Crystal & Space group & System & Functional & Remark & Result \\
\hline
m-hafnium oxide & - & Au hopping between interstitial positions, path: the lowest for long-range travel, charge +3 & GGA-PBEsol & a rival form or path lies close; not checked against measurements & migration volume ΔV$_{m}$ = ∂E$_{m}$/∂P 4.8 Å³; slope of migration energy vs. tensile biaxial strain in the (001) plane -54 meV/%; strain coefficient of the migration energy under uniaxial tension along [100] 92 meV/% \\
diamond cubic silicon & Fd$\bar{3}$m, #227 & migration of the B$_{\mathrm{Si}}$–V$_{\mathrm{Si}}$ pair, path: the lowest for long-range travel, charge 0 & GGA-PBEsol & a rival form or path lies close; the same calculation in r2SCAN missed its lab check & migration volume ΔV$_{m}$ = ∂E$_{m}$/∂P -13.1 Å³; dE_m/dε for in-plane biaxial strain, (001) plane (ε > 0 in tension, min. over orientations) 89 meV/%; strain derivative of the migration barrier for biaxial strain in the (001) plane (tensile positive), maximum over orientations 99 meV/%; lower limit over orientations of the slope of hopping barrier versus tensile strain, uniaxial loading along [110] -51 meV/%; (∂E$_{m}$/∂ε)_max over orientations, uniaxial stress along [110], tension positive 134 meV/% \\
carbon & Fd$\bar{3}$m, #227 & migration of the Ga$_{\mathrm{C}}$–V$_{\mathrm{C}}$ pair, path: the lowest for long-range travel, charge -2 & HSE & depends on the cell's size; the same calculation in r2SCAN missed its lab check & migration volume ΔV$_{m}$ = ∂E$_{m}$/∂P 5.1 Å³; dE_m/dε for in-plane biaxial strain, (001) plane (ε > 0 in tension, min. over orientations) -473 meV/%; strain derivative of the migration barrier for biaxial strain in the (001) plane (tensile positive), maximum over orientations 151 meV/%; lower limit over orientations of the slope of hopping barrier versus tensile strain, uniaxial loading along [110] -234 meV/%; (∂E$_{m}$/∂ε)_max over orientations, uniaxial stress along [110], tension positive 270 meV/% \\
fcc rhodium & - & N hopping between interstitial positions, path: the lowest for long-range travel & GGA-PBEsol & this method missed its lab check & migration volume ΔV$_{m}$ = ∂E$_{m}$/∂P 2.6 Å³; dE_m/dε for in-plane biaxial strain, (111) plane (ε > 0 in tension, min. over orientations) -215 meV/%; strain derivative of the migration barrier for biaxial strain in the (111) plane (tensile positive), maximum over orientations -22 meV/%; strain coefficient of the migration energy under uniaxial tension along [100] -19 meV/% \\
diamond-cubic germanium & - & Ta hopping between interstitial positions, path: the lowest for long-range travel, charge +2 & HSE & the same calculation in r2SCAN missed its lab check & migration volume ΔV$_{m}$ = ∂E$_{m}$/∂P 14.9 Å³; slope of migration energy vs. tensile biaxial strain in the (001) plane -88 meV/%; lower limit over orientations of the slope of hopping barrier versus tensile strain, uniaxial loading along [110] -51 meV/%; (∂E$_{m}$/∂ε)_max over orientations, uniaxial stress along [110], tension positive -35 meV/% \\
m-zirconia & - & migration of the Si$_{\mathrm{Zr}}$–V$_{\mathrm{Zr}}$ pair, path: the lowest for long-range travel within one plane, charge -4 & HSE & a rival form or path lies close; not checked against measurements & migration volume ΔV$_{m}$ = ∂E$_{m}$/∂P -11.9 Å³; slope of migration energy vs. tensile biaxial strain in the (001) plane 117 meV/%; strain coefficient of the migration energy under uniaxial tension along [100] -4 meV/% \\